Formula & Symmetry & System & Theory & Remark & Solution energy without ZPE correction [eV] & Solution energy including r2SCAN zero-point energy [eV] \\
\hline
RhAl & Pm$\bar{3}$m, No. 221 & interstitial H atom, most favorable position, H 2-fold coordinated by Rh, with respect to H in gaseous H$_{2}$ & PBEsol on rescaled r²SCAN geometries & not checked against measurements & 1.16 & 1.21 \\